First-principles data

Q: What does transition-state theory on rev-vdW-DF2//r²SCAN+rVV10 give for the reaction CCTBA → Co2(CO)5(C6H10)* + CO (CCTBA = dicobalt hexacarbonyl tert-butylacetylene) on non-crystalline SiO2 with 4.1 surface OH groups per square nanometer (10 Pa gas pressure, 1.45 nm² cell) (remark: this method missed its lab check on sticking probabilities; an approximate top, which may be no true saddle; an unconfirmed saddle; one patch of a glass that a learned potential made; the saddle may be that of another motion; the slab has a lower form; with estimated vibrations)?
A: The log10(r_net / s⁻¹) per site at 150 °C, competing reactions neglected is -9.3, the log10(r_net / s⁻¹) per site at 250 °C, competing reactions neglected is -7.7, the log10(r_net / s⁻¹) per site at 350 °C, competing reactions neglected is -6.5 and the log10(r_net / s⁻¹) per site at 450 °C, competing reactions neglected is -5.6.

Q: What does transition-state theory on optB88-vdW//r²SCAN+rVV10 give for the reaction Al(iBu)3 → Al(iBu)2* + iBu* (Al(iBu)3 = triisobutylaluminium) at a full inhibitor layer of butanethiol (bound by BuSH → C4H9S* + ½ H2; 5.9 per nm²) on clean (110) surface of molybdenum (10 Pa gas pressure, 1.54 nm² cell) (remark: not checked against measurements; a surface atom is drawn up, over an unknown barrier; from a constrained structure, not a true saddle; its electronic state is in doubt; the final products' energy is unknown; the inhibitors move aside, over an unknown barrier; with estimated vibrations)?
A: The log10(r_net / s⁻¹) per site at 150 °C, competing reactions neglected is -92.6, the log10(r_net / s⁻¹) per site at 250 °C, competing reactions neglected is -75.6 and the log10(r_net / s⁻¹) per site at 350 °C, competing reactions neglected is -64.0.

Task: estimate the transition-state theory on rev-vdW-DF2//r²SCAN+rVV10 result for the reaction MoO2(acac)* + H2 → MoHO2* + Hacac on a-TiO2 at 4.1 OH nm⁻² with surface-bound O-MoO2(acac)* from the MoO2(acac)2 + O-H* ligand-exchange step with Hacac elimination (10 Pa gas pressure, 1.46 nm² cell) (remark: not checked against measurements; a higher saddle may lie on the way; one patch of a glass that a learned potential made; the precursor's own reaction is doubtful).
Answer: log10(r_net / s⁻¹) per site at 150 °C, competing reactions neglected -15.1, log10(r_net / s⁻¹) per site at 250 °C, competing reactions neglected -11.3, log10(r_net / s⁻¹) per site at 350 °C, competing reactions neglected -8.9 and log10(r_net / s⁻¹) per site at 450 °C, competing reactions neglected -7.3

Task: estimate the transition-state theory on rev-vdW-DF2//r²SCAN+rVV10 result for the reaction [C2H5O]* + Hf(NMe2)4 → NMe2* + [C2H5O]Hf(NMe2)3 (Hf(NMe2)4 = tetrakis(dimethylamido)hafnium) at a full inhibitor layer of ethanol (bound by EtOH → C2H5O* + ½ H2; 4.7 per nm²) on clean (111) surface of copper (10 Pa gas pressure, 1.48 nm² cell) (remark: not checked against measurements; from a constrained structure, not a true saddle; the separated products may be too high; the top may be a constrained point on the way into the layer; with estimated vibrations).
Answer: log10(r_net / s⁻¹) per site at 150 °C, competing reactions neglected -9.9, log10(r_net / s⁻¹) per site at 250 °C, competing reactions neglected -9.1 and log10(r_net / s⁻¹) per site at 350 °C, competing reactions neglected -8.4

Task: estimate the transition-state theory on ωB97M-V//r²SCAN+rVV10 result for the reaction [C6H7N]* + HfCl4 → [C6H7N]·HfCl4 at a full inhibitor layer of aniline (bound by aniline → aniline*; 3.3 per nm²) on amorphous HfO2 bearing 6.7 fluorine atoms per square nanometer (10 Pa gas pressure, 1.19 nm² cell) (remark: not checked against measurements; an unconfirmed saddle; one patch of a glass that a learned potential made; the slab has a lower form; with estimated vibrations).
Answer: log10(r_net / s⁻¹) per site at 150 °C, competing reactions neglected -5.1, log10(r_net / s⁻¹) per site at 250 °C, competing reactions neglected -3.1 and log10(r_net / s⁻¹) per site at 350 °C, competing reactions neglected -2.0

Task: estimate the transition-state theory on optB88-vdW//r²SCAN+rVV10 result for the reaction C2H5S* → C2H5* + S* at a full inhibitor layer of ethanethiol (bound by EtSH → C2H5S* + ½ H2; 6.3 per nm²) on clean (0001) surface of ruthenium (supercell area of 1.57 nm²) (remark: r2SCAN+rVV10 missed its lab check on layers' densities and losses; its electronic state is in doubt; the loss may only thin the layer; the product can fall back, so it assumes a further step that takes 1 s; the products may lie far above their lowest places; with estimated vibrations).
Answer: log10(r_net / s⁻¹) per site at 150 °C, competing reactions neglected 0.2, log10(r_net / s⁻¹) per site at 250 °C, competing reactions neglected 0.1, log10(r_net / s⁻¹) per site at 350 °C, competing reactions neglected 0.0 and log10(r_net / s⁻¹) per site at 450 °C, competing reactions neglected 0.0

Task: estimate the transition-state theory on optB88-vdW//r²SCAN+rVV10 result for the reaction HfCp(NMe2)3 → C11H22HfN3* + H* (by C-H scission; HfCp(NMe2)3 = (cyclopentadienyl)tris(dimethylamido)hafnium) at a full inhibitor layer of butanethiol (bound by BuSH → C4H9S* + ½ H2; 6.1 per nm²), less one molecule per cell, on clean (110) surface of tungsten (10 Pa gas pressure, 1.48 nm² cell) (remark: not checked against measurements; from a constrained structure, not a true saddle; the final products' energy is unknown; the reference layer relaxed to a lower form; with estimated vibrations).
Answer: log10(r_net / s⁻¹) per site at 150 °C, competing reactions neglected -59.3, log10(r_net / s⁻¹) per site at 250 °C, competing reactions neglected -49.4 and log10(r_net / s⁻¹) per site at 350 °C, competing reactions neglected -42.6

Task: estimate the transition-state theory on HSE06-D3(BJ)//r²SCAN+rVV10 result for the reaction C4H12NSi* + H2 → C4H13NSi + H* at a full inhibitor layer of bis(dimethylamino)dimethylsilane (bound by SiMe2(NMe2)2 + H* → SiC4H12N* + C2H7N; 2.8 per nm²) on wurtzite CoO(0001) with 5.7 bridging OH per nm² (a model of native cobalt oxide) (10 Pa gas pressure, 1.40 nm² cell) (remark: r2SCAN+rVV10 missed its lab check on layers' densities and losses; a higher saddle may lie on the way; with estimated vibrations).
Answer: log10(r_net / s⁻¹) per site at 150 °C, competing reactions neglected -23.3, log10(r_net / s⁻¹) per site at 250 °C, competing reactions neglected -18.3, log10(r_net / s⁻¹) per site at 350 °C, competing reactions neglected -14.9 and log10(r_net / s⁻¹) per site at 450 °C, competing reactions neglected -12.4

Task: estimate the transition-state theory on rev-vdW-DF2//r²SCAN+rVV10 result for the reaction MoF6 → MoF5* + F* at a full inhibitor layer of butylphosphonic acid (bound by BuPO3H2 + OH* → PC4H10O3* + H2O; 5.4 per nm²), less one molecule per cell, on non-crystalline Al2O3 with 7.2 surface OH groups per square nanometer (10 Pa gas pressure, 1.11 nm² cell) (remark: not checked against measurements; a higher saddle may lie on the way; an unconfirmed saddle; one patch of a glass that a learned potential made; the product can fall back, so it assumes a further step that takes 1 s; the reference layer relaxed to a lower form; the slab has a lower form; with estimated vibrations).
Answer: log10(r_net / s⁻¹) per site at 250 °C, competing reactions neglected -7.2

Task: estimate the transition-state theory on r²SCAN+rVV10 result for the reaction RuCpEt(CO)2 → C9H9O2Ru* + H* (by C-H scission, with the H going to the surface's N; RuCpEt(CO)2 = dicarbonyl(cyclopentadienyl)(ethyl)ruthenium) on bare TiN(100) (1.16 nm² cell, gas at 10 Pa) (remark: this method missed its lab check on sticking probabilities; the product can fall back, so it assumes a further step that takes 1 s; with estimated vibrations).
Answer: log10(r_net / s⁻¹) per site at 150 °C, competing reactions neglected -16.1, log10(r_net / s⁻¹) per site at 250 °C, competing reactions neglected -13.2, log10(r_net / s⁻¹) per site at 350 °C, competing reactions neglected -12.6 and log10(r_net / s⁻¹) per site at 450 °C, competing reactions neglected -13.1

Q: What does transition-state theory on r²SCAN+rVV10 give for the reaction MoOCl3* + H2 → MoHOCl2* + HCl on Cu2O(100) with 5.6 μ-OH/nm² (a copper native-oxide model) bearing the O-MoOCl3* product of O-H* + MoOCl4 → O-MoOCl3* + HCl (10 Pa gas pressure, 1.43 nm² cell) (remark: not checked against measurements; the precursor's own reaction is doubtful)?
A: The log10(r_net / s⁻¹) per site at 150 °C, competing reactions neglected is -10.2, the log10(r_net / s⁻¹) per site at 250 °C, competing reactions neglected is -7.4, the log10(r_net / s⁻¹) per site at 350 °C, competing reactions neglected is -5.7 and the log10(r_net / s⁻¹) per site at 450 °C, competing reactions neglected is -4.5.

Task: estimate the transition-state theory on rev-vdW-DF2//r²SCAN+rVV10 result for the reaction [C6H6N]* + Ru(tmm)(CO)3 → [C6H6N]Ru(tmm)(CO)2* + CO (Ru(tmm)(CO)3 = tricarbonyl(trimethylenemethane)ruthenium) at a full inhibitor layer of aniline (bound by aniline → C6H6N* + H*; 3.6 per nm²) on clean CoSi2(111) whose top three atomic planes are Si, Co and Si, in that order (10 Pa gas pressure, 1.10 nm² cell) (remark: not checked against measurements; from a constrained structure, not a true saddle; the final products' energy is unknown; with estimated vibrations).
Answer: log10(r_net / s⁻¹) per site at 150 °C, competing reactions neglected -60.6, log10(r_net / s⁻¹) per site at 250 °C, competing reactions neglected -49.6 and log10(r_net / s⁻¹) per site at 350 °C, competing reactions neglected -42.1

Q: What does transition-state theory on rev-vdW-DF2//r²SCAN+rVV10 give for the reaction C5H13O2Si* → C3H7* + C2H6O2Si* at a full inhibitor layer of trimethoxy(propyl)silane (bound by Si(nPr)(OMe)3 → SiC5H13O2* + CH3O*; 1.3 per nm²) on bare C54 TiSi2(001) surface (supercell area of 1.57 nm²) (remark: r2SCAN+rVV10 missed its lab check on layers' densities and losses; other bonds change too; the product can fall back, so it assumes a further step that takes 1 s; the products may lie far above their lowest places; the slab has a lower form; with estimated vibrations)?
A: The log10(r_net / s⁻¹) per site at 150 °C, competing reactions neglected is -11.0 and the log10(r_net / s⁻¹) per site at 250 °C, competing reactions neglected is -9.0.

Task: estimate the transition-state theory on HSE06-D3(BJ)//r²SCAN+rVV10 result for the reaction N-H* + RuCp2 → N-Ru(C5H5)* + CpH (RuCp2 = bis(cyclopentadienyl)ruthenium) on amorphous Si2N2O with surface coverages of 1.7 nm⁻² for NH2, 3.4 nm⁻² for OH and 3.4 nm⁻² for NH (10 Pa gas pressure, 1.18 nm² cell) (remark: r2SCAN+rVV10 missed its lab check on sticking probabilities; its edge-sharing tetrahedra may be unusually reactive; one patch of a glass that a learned potential made; the product can fall back, so it assumes a further step that takes 1 s; the slab has a lower form; with estimated vibrations).
Answer: log10(r_net / s⁻¹) per site at 150 °C, competing reactions neglected -25.8, log10(r_net / s⁻¹) per site at 250 °C, competing reactions neglected -19.9, log10(r_net / s⁻¹) per site at 350 °C, competing reactions neglected -15.9 and log10(r_net / s⁻¹) per site at 450 °C, competing reactions neglected -13.0

Task: estimate the transition-state theory on r²SCAN+rVV10 result for the reaction RuO4 → Ru* + O* + O* + O* + O* (in which further bonds part too) on bare Ta(110) (1.23 nm² cell, gas at 10 Pa) (remark: this method missed its lab check on sticking probabilities; a higher saddle may lie on the way; a lower, reacted state exists; a structure isn't fully relaxed; other bonds change too).
Answer: log10(r_net / s⁻¹) per site at 150 °C, competing reactions neglected 4.3, log10(r_net / s⁻¹) per site at 250 °C, competing reactions neglected 4.3, log10(r_net / s⁻¹) per site at 350 °C, competing reactions neglected 4.2 and log10(r_net / s⁻¹) per site at 450 °C, competing reactions neglected 4.2

Q: What does transition-state theory on rev-vdW-DF2//r²SCAN+rVV10 give for the reaction [C7H5O2]* + Hf(NMe2)4 → NMe2* + [C7H5O2]Hf(NMe2)3 (Hf(NMe2)4 = tetrakis(dimethylamido)hafnium) at a full inhibitor layer of benzoic acid (bound by PhCOOH + NH2* → C7H5O2* + NH3; 4.3 per nm²), less one molecule per cell, on amorphous Si3N4 with 4.3 NH2 and 4.3 NH per nm² (1.16 nm² cell, gas at 10 Pa) (remark: not checked against measurements; from a constrained structure, not a true saddle; its edge-sharing tetrahedra may be unusually reactive; one patch of a glass that a learned potential made; the final products' energy is unknown; the slab has a lower form; with estimated vibrations)?
A: The log10(r_net / s⁻¹) per site at 150 °C, competing reactions neglected is -54.3, the log10(r_net / s⁻¹) per site at 250 °C, competing reactions neglected is -45.2 and the log10(r_net / s⁻¹) per site at 350 °C, competing reactions neglected is -39.0.

Q: What does transition-state theory on r²SCAN+rVV10 give for the reaction O-[C3H9Si]* + HfCl4 → O-HfCl3* + [C3H9Si]Cl at a full inhibitor layer of (dimethylamino)trimethylsilane (bound by SiMe3(NMe2) + H* → SiC3H9* + C2H7N; 2.8 per nm²), less one molecule per cell, on ZnO(0001) (wurtzite, hydroxylated, bridging OH 5.6/nm²) (10 Pa gas pressure, 1.44 nm² cell) (remark: not checked against measurements; an unconfirmed saddle; other bonds change too; the polar slab has an unscreened field; with estimated vibrations)?
A: The log10(r_net / s⁻¹) per site at 150 °C, competing reactions neglected is -15.4, the log10(r_net / s⁻¹) per site at 250 °C, competing reactions neglected is -10.0 and the log10(r_net / s⁻¹) per site at 350 °C, competing reactions neglected is -6.2.